Computed values

At the r2SCAN meta-GGA level, ordered W0.5Mo0.5(100) surface in C2/m (8.9 Å thick film) shows a work function of 4.74 eV.
At the GGA-PBEsol level, a (010) film of NiSi (about 8 Å thick, with Pt for the outermost Ni) shows a work function of 5.05 eV.
According to optB88-vdW, AgCo(11-20) surface in P-6m2 (6.6 Å thick film) has a work function of 4.32 eV.
At the GGA-PBE level, MoHfCN(11-20) surface in P3m1 (4.4 Å thick film) shows a work function of 3.69 eV.